r²SCAN gives rhombohedral La$_{3}$MnPt$_{8}$ in R3m a nearest-neighbour Pt–Pt distance of 2.70 angstrom, a nearest-neighbour Mn–Pt distance of 2.85 angstrom and a nearest-neighbour La–Pt distance of 3.07 angstrom.
r2SCAN+U gives Cs2Rb3PuO6 in C2/m a calculated bandgap energy of 2.39 eV.
r²SCAN predicts that orthorhombic Ba$_{2}$NiSn$_{3}$ in Fmmm has a reflectance at 450 nm of 39 %, a reflectance at 550 nm of 41 %, a reflectance at 633 nm of 40 % and a reflectance at 650 nm of 40 %.
r2SCAN+rVV10 predicts that triclinic C$_{13}$H$_{14}$N$_{2}$O in P-1 has a hole mass 8° off [011] of 1.1 m₀, a hole effective mass at 5° from the a* axis of 2.7 m₀ and a hole mass 20° off [1−11] of 17 m₀.
r2SCAN+rVV10 gives InSb3Te6 in P21/m a per-atom electron population of the occupied In(5s) states of 1.2, an indium 5s band centre (filled states only, valence band top at zero) of -5.80 eV, a per-atom electron population of the occupied In(5p) states of 1.7, a per-atom electron population of the occupied Sb(5s) states of 1.9, an antimony 5s band centre (filled states only, valence band top at zero) of -9.02 eV and a per-atom electron population of the occupied Sb(5p) states of 2.8.
r2SCAN+rVV10 predicts that monoclinic Rb$_{2}$CrU$_{2}$Se$_{6}$ in C2/m has an average net Bader charge per Rb atom of 0.81 e, an average net Bader charge per Cr atom of 1.27 e, an average net Bader charge per U atom of 1.92 e and an average net Bader charge per Se atom of -1.12 e.
r²SCAN gives monoclinic Cu$_{2}$Au$_{7}$Ga$_{2}$ in C2/m a V/N of 16.7 Å^3/atom.
r²SCAN predicts that tetragonal LaGaGe$_{2}$ in P4/mmm has a density of states at the Fermi level of 0.39 per eV per atom.